DFT results

Compound & Symmetry & Case & Method & Remark & Average inverse relaxation time for phonon-defect scattering at 0.5 THz [ns⁻¹] & Average inverse relaxation time for phonon-defect scattering at 1 THz [ns⁻¹] & Average inverse relaxation time for phonon-defect scattering at 1.5 THz [ns⁻¹] \\
\hline
rhombohedral ZnInGaO4 & R3m, #160 & H replacing O, ordered model, O site with 1 Ga and 3 Zn neighbors, q = +1, defect density 1e20 cm⁻³, without phonon-carrier scattering & PBEsol (partly with r²SCAN force constants) + T-matrix and Boltzmann transport & the same calculation in r2SCAN missed its lab check on dopants that give free carriers; the defect's scattering is probably a little low; the real, disordered material conducts heat much less well & 0.0081 & 0.19 & 1.7 \\